crystal; space group; case; theory; remark; result; expt.
V3CoNi2Si3; P3m1; -; HSE06; -; density of states within about 0.4 eV of the Fermi energy 0.487 states/eV per atom; -
V5Si; Cmmm; -; PBEsol; -; Debye temperature Θ_D from the average sound velocity 458.5 K; -
arsenic(III) telluride; P-1; P atom occupying an As lattice site (P_As), 1 in 14; r2SCAN+D3(BJ); -; energy of substitution 0.42 eV; -
Ba3FeRuZnO9; P3m1; -; r²SCAN; not the ground state; "density of states within about 0.4 eV of the Fermi energy 0.276 states/eV per atom; spin polarization ratio near the Fermi energy 91.98 %; highest spin moment of any atom 2.824 μ_B; ΔH_mix relative to Ba3Ru2ZnO9 (P-3m1) and Ba3Fe2ZnO9 (P-3m1) -32.98 meV/atom"; -
ordered Sn0.125Ge0.875; Imm2; -; LDA; -; density of states within about 0.4 eV of the Fermi energy 0.072 states/eV per atom; -
Rh5Cu; C2/m; (010) face, 3.8 Å film; HSE06; -; vacuum work function 5.02 eV; -
CaLaAsSe; R3m; neutral Se vacancy, 28-atom cell, from the pure elements; PBEsol; -; defect formation enthalpy ΔH_f 4.30 eV; -
Ni2AuIn; I-4m2; (100) face, 5.7 Å film; HSE06; doubtful; density of states within about 0.2 eV of the Fermi energy 0.407 states/eV per atom; -
Hf2GaC; P6_3/mmc; (11-20) face, 8.1 Å film; HSE06; -; calculated band gap E_g 0.00 eV; -
tritin tetraoxide; P2_1/c; Na atom occupying a Sn lattice site (Na_Sn) (3-fold site), 1 in 12; MS-B86bl; doubtful: it includes the strain energy of another functional's geometry; energy of substitution 0.83 eV; -
LuCd; -; (110) slab, about 13 Å thick, with Pd for the outermost Cd; WC; -; density of states within about 0.2 eV of the Fermi energy 0.695 states/eV per atom; -
Sc7Rh2Se2; Imm2; (010) face, 14.0 Å film; vdW-DF3-opt2; -; density of states within about 0.2 eV of the Fermi energy 1.009 states/eV per atom; -
rhombohedral lanthanum aluminum oxide; -; vanadium atom occupying a La lattice site, 1 in 8; HSE06; doubtful; calculated largest spacing between adjacent energy levels near the Fermi level 4.231 eV; undoped LaAlO3 (perovskite, R-3c): band gap = 5.6 eV
antiperovskite Sr3SnO; Pm-3m; Lu substituting for Sr, 1 in 24; PBEsol; doubtful; energy of substitution 0.61 eV; -
TiNbAlC; P-3m1; neutral Ti self-interstitial (Ti_i), 32-atom cell; PBEsol; -; density of states within about 0.4 eV of the Fermi energy 0.450 states/eV per atom; -
TiTa5Ni2; P-4m2; -; HSE06; -; E_f -0.08 eV atom⁻¹; -